Q: What does r²SCAN give for the monoclinic β polymorph of Ga2O3 (C2/m) with Ga-site Sb doping (site fraction 8.33%, dopant density 3.2×10²¹/cm³) (periodic array of neutral dopants, site beside 6 O, at the undoped r2SCAN lattice, site symmetry m) (remark: not checked against measurements)?
A: The mean nearest-neighbor distance of Sb is 2.216 Å, the shortest nearest-neighbor distance of Sb is 2.180 Å, the longest nearest-neighbor distance of Sb is 2.244 Å, the displacement of Sb from the lattice site is 0.20 Å, the mean nearest-neighbor distance of the replaced atom in the undoped host is 1.998 Å and the mean linear lattice strain if the cell were freed is 1.344 %.

Q: What does r²SCAN give for InGaZnO4 (R3m) with Sb on 4% of the Ga sites (4.9×10²⁰ cm⁻³) (crystal with Ga and Zn in separate layers, periodic array of neutral dopants, at the undoped r2SCAN lattice, site symmetry 3m) (remark: not checked against measurements)?
A: The mean nearest-neighbor distance of Sb is 2.112 Å, the shortest nearest-neighbor distance of Sb is 2.098 Å, the longest nearest-neighbor distance of Sb is 2.143 Å, the displacement of Sb from the lattice site is 0.04 Å and the mean nearest-neighbor distance of the replaced atom in the undoped host is 1.932 Å.

Q: What does r²SCAN give for F-43m SiGe containing 8.7×10²⁰ cm⁻³ of Sb_Si defects (3.7% of Si sites) (chemically ordered alloy, ordered neutral dopants, lattice constants fixed at pristine r2SCAN values, dopant site symmetry -43m) (remark: not checked against measurements)?
A: The mean nearest-neighbor distance of Sb is 2.603 Å, the displacement of Sb from the lattice site is 0.00 Å and the mean nearest-neighbor distance of the replaced atom in the undoped host is 2.402 Å.

Task: estimate the r²SCAN result for F-43m SiGe containing 2.2×10²⁰ cm⁻³ of Sb_Ge defects (0.926% of Ge sites) (chemically ordered alloy, ordered neutral dopants, lattice constants fixed at pristine r2SCAN values, dopant site symmetry -43m) (remark: not checked against measurements).
Answer: mean nearest-neighbor distance of Sb 2.573 Å, displacement of Sb from the lattice site 0.00 Å and mean nearest-neighbor distance of the replaced atom in the undoped host 2.402 Å

Q: What does r²SCAN give for Sb-doped 3C-SiC (F-43m) with 6.25% of the C sites substituted (3.0×10²¹ cm⁻³) (ordered array of charge-neutral dopants, undoped r2SCAN cell parameters, dopant point group -43m) (remark: not checked against measurements)?
A: The mean nearest-neighbor distance of Sb is 2.313 Å, the displacement of Sb from the lattice site is 0.00 Å and the mean nearest-neighbor distance of the replaced atom in the undoped host is 1.887 Å.

Task: estimate the r²SCAN result for SnO2 (P42/mnm) with Sb on 3.12% of the Sn sites (8.6×10²⁰ cm⁻³) (periodic array of neutral dopants, at the undoped r2SCAN lattice, site symmetry mmm) (remark: not checked against measurements).
Answer: mean nearest-neighbor distance of Sb 2.005 Å, shortest nearest-neighbor distance of Sb 2.002 Å, longest nearest-neighbor distance of Sb 2.007 Å, displacement of Sb from the lattice site 0.00 Å and mean nearest-neighbor distance of the replaced atom in the undoped host 2.064 Å

Q: What does r²SCAN give for Sb-substituted InGaZnO4 (R3m, 25% of the Ga sublattice, 3.1×10²¹ cm⁻³) (crystal with Ga and Zn in separate layers, periodic array of neutral dopants, at the undoped r2SCAN lattice, site symmetry 3m) (remark: not checked against measurements)?
A: The mean nearest-neighbor distance of Sb is 2.122 Å, the shortest nearest-neighbor distance of Sb is 2.055 Å, the longest nearest-neighbor distance of Sb is 2.333 Å, the displacement of Sb from the lattice site is 0.11 Å and the mean nearest-neighbor distance of the replaced atom in the undoped host is 1.932 Å.

Q: What does r²SCAN give for 3C-SiC (F-43m) at a substitutional Sb doping level of 4.5×10²⁰/cm³ (0.926% of Si sites) (ordered array of charge-neutral dopants, undoped r2SCAN cell parameters, dopant point group -43m) (remark: not checked against measurements)?
A: The mean nearest-neighbor distance of Sb is 2.064 Å, the displacement of Sb from the lattice site is 0.00 Å and the mean nearest-neighbor distance of the replaced atom in the undoped host is 1.887 Å.